Task: estimate the HISS result for tetragonal V8Au(100) in I4/mmm, no. 139 (4.4 Å thick film).
Answer: calculated energy gap 0.00 eV